Computed values

Task: estimate the transition-state theory on rev-vdW-DF2//r²SCAN+rVV10 result for the reaction C-H* + RuO4 → C-(RuO4·H)* on a-SiO2 substrate with 4.1 Si-CH3 sites per square nanometre (in-plane cell area 1.45 nm², pressure of the gas 10 Pa) (remark: this method missed its lab check on sticking probabilities; a lower, reacted state exists; may include the release of crowding strain; one patch of a glass that a learned potential made; the slab may have a lower form).
Answer: Arrhenius activation energy of the reaction from the adsorbed state (250 °C) 1.21 eV, log10 of the rate constant of the reaction from the adsorbed state in s⁻¹ (250 °C) -0.1, log10 of the reverse rate constant in s⁻¹ (250 °C) -2.3 and log10 of the forward rate per site in s⁻¹, ignoring the reverse reaction (250 °C) -8.1